PdTe2Se2 (#12) was studied in r2SCAN+rVV10, where its C44 equals 15.1 GPa, its C55 equals 5.0 GPa, its C66 equals 14.6 GPa, its C15 equals 1.9 GPa, its C25 equals 0.8 GPa and its C35 equals 0.0 GPa. Au4Ga (#65) was studied in DFT (r2SCAN), where its C44 equals 18.7 GPa, its C55 equals 34.3 GPa and its C66 equals 17.5 GPa. Within DFT (r2SCAN), La4YGa5 (#123) is found to have a C11 of 80.5 GPa, a C12 of 45.1 GPa, a C13 of 50.2 GPa, a C33 of 76.8 GPa, a C44 of 42.5 GPa and a C66 of 48.1 GPa. Within r2SCAN+rVV10, Ba5As2O2 (#46) is found to have a C11 of 62.3 GPa, a C12 of 37.0 GPa, a C13 of 31.0 GPa, a C22 of 60.7 GPa, a C23 of 32.0 GPa and a C33 of 64.0 GPa. Within r2SCAN+rVV10, Ba2TiTe4 (P21/m) is found to have a C46 of -3.0 GPa. CaAl4Se7 (#31) was studied in r2SCAN+rVV10, where its C44 equals 10.2 GPa, its C55 equals 13.4 GPa and its C66 equals 13.2 GPa. Within DFT (r2SCAN), Heusler NdCu2In is found to have a C11 of 138 GPa, a C12 of 61.4 GPa and a C44 of 31.8 GPa. Within DFT (r2SCAN), InTaO4 (#109) is found to have a C11 of 426 GPa, a C12 of 28.6 GPa, a C13 of 154 GPa, a C33 of 395 GPa, a C44 of 85.3 GPa and a C66 of 25.9 GPa. Au(SeO3)Cl (P-1) was studied in r2SCAN+rVV10, where its C44 equals 12.3 GPa, its C55 equals 8.5 GPa, its C66 equals 9.3 GPa, its C14 equals 4.6 GPa, its C15 equals 3.7 GPa and its C16 equals 0.7 GPa. NH4H2PO3 (P21/c) was studied in r2SCAN+rVV10, where its C11 equals 38.2 GPa, its C12 equals 14.8 GPa, its C13 equals 15.4 GPa, its C22 equals 26.1 GPa, its C23 equals 13.5 GPa and its C33 equals 38.6 GPa. HfNbCuSi2 (#12) was studied in DFT (r2SCAN), where its C44 equals 134 GPa, its C55 equals 105 GPa, its C66 equals 118 GPa, its C15 equals 9.5 GPa, its C25 equals 1.9 GPa and its C35 equals 1.4 GPa. Within r2SCAN+rVV10, SrLaAgS3 (#12) is found to have a C11 of 82.7 GPa, a C12 of 33.4 GPa, a C13 of 43.9 GPa, a C22 of 111 GPa, a C23 of 46.3 GPa and a C33 of 93.6 GPa. Ca2C (#123) was studied in DFT (r2SCAN), where its C11 equals 67.6 GPa, its C12 equals 6.6 GPa, its C13 equals 11.6 GPa, its C33 equals 63.0 GPa, its C44 equals 14.7 GPa and its C66 equals 13.3 GPa. HfNiAs2 (#129) was studied in DFT (r2SCAN), where its C11 equals 221 GPa, its C12 equals 98.4 GPa, its C13 equals 115 GPa, its C33 equals 201 GPa, its C44 equals 68.7 GPa and its C66 equals 70.1 GPa. CaMg2MnS4 (#139) was studied in DFT (r2SCAN), where its C11 equals 140 GPa, its C12 equals 32.9 GPa, its C13 equals 42.6 GPa, its C33 equals 153 GPa, its C44 equals 47.4 GPa and its C66 equals 43.5 GPa. PtIn2 (Fm-3m) was studied in DFT (r2SCAN), where its C11 equals 147 GPa, its C12 equals 88.9 GPa and its C44 equals 33.1 GPa. Within DFT (r2SCAN), BaCdAs2O7 (#2) is found to have a C24 of 7.0 GPa, a C25 of 0.5 GPa, a C26 of -4.0 GPa, a C34 of 6.8 GPa, a C35 of -7.8 GPa and a C36 of -2.2 GPa. Zr5Ga (#65) was studied in DFT (r2SCAN), where its C11 equals 126 GPa, its C12 equals 80.7 GPa, its C13 equals 87.6 GPa, its C22 equals 131 GPa, its C23 equals 86.8 GPa and its C33 equals 120 GPa. Within DFT (r2SCAN), Ti5Ta4Nb (#12) is found to have a C11 of 185 GPa, a C12 of 127 GPa, a C13 of 118 GPa, a C22 of 178 GPa, a C23 of 120 GPa and a C33 of 177 GPa. Within DFT (r2SCAN), MgZrInAl (Pmmm) is found to have a C44 of 66.1 GPa, a C55 of 71.0 GPa and a C66 of 65.4 GPa. BaFe2(P2O7)2 (#15) was studied in r2SCAN+U, where its C44 equals 28.1 GPa, its C55 equals 62.3 GPa, its C66 equals 56.3 GPa, its C15 equals 3.6 GPa, its C25 equals 12.5 GPa and its C35 equals 7.2 GPa. C8H24Cl2N2O (#15) was studied in r2SCAN+rVV10, where its C11 equals 20.2 GPa, its C12 equals 6.9 GPa, its C13 equals 14.1 GPa, its C22 equals 29.7 GPa, its C23 equals 12.9 GPa and its C33 equals 25.0 GPa. Within DFT (r2SCAN), CrAl4 (#87) is found to have a C16 of 5.7 GPa. Within DFT (r2SCAN), Ag6TeF12 (#148) is found to have a C11 of 68.1 GPa, a C12 of 50.8 GPa, a C13 of 50.2 GPa, a C33 of 90.5 GPa, a C44 of 10.4 GPa and a C14 of 0.1 GPa. Sn3(PO4)2 (P21/c) was studied in DFT (r2SCAN), where its C44 equals 12.4 GPa, its C55 equals 12.1 GPa, its C66 equals 11.0 GPa, its C15 equals -0.8 GPa, its C25 equals -0.1 GPa and its C35 equals -4.1 GPa. Ag2CdGeTe3Se (Cm) was studied in r2SCAN+rVV10, where its C44 equals 16.7 GPa, its C55 equals 19.3 GPa, its C66 equals 8.1 GPa, its C15 equals 0.7 GPa, its C25 equals 2.7 GPa and its C35 equals 2.1 GPa. Within DFT (r2SCAN), LaPt4Ge12 (Im-3) is found to have a C11 of 173 GPa, a C12 of 90.6 GPa and a C44 of 15.7 GPa. Within DFT (r2SCAN), Co2PtSi4 (#166) is found to have a C11 of 261 GPa, a C12 of 186 GPa, a C13 of 109 GPa, a C33 of 411 GPa, a C44 of 113 GPa and a C14 of 15.6 GPa. Ca4Mg3Zn2 (#12) was studied in DFT (r2SCAN), where its C46 equals -4.4 GPa. BaRh2P2 (#15) was studied in DFT (r2SCAN), where its C46 equals 4.7 GPa. CaIrGaAl (#12) was studied in DFT (r2SCAN), where its C11 equals 88.1 GPa, its C12 equals 24.1 GPa, its C13 equals 30.1 GPa, its C22 equals 153 GPa, its C23 equals 70.9 GPa and its C33 equals 108 GPa. Within DFT (r2SCAN), FeAl5 (#51) is found to have a C11 of 217 GPa, a C12 of 67.2 GPa, a C13 of 52.7 GPa, a C22 of 78.2 GPa, a C23 of 76.3 GPa and a C33 of 214 GPa.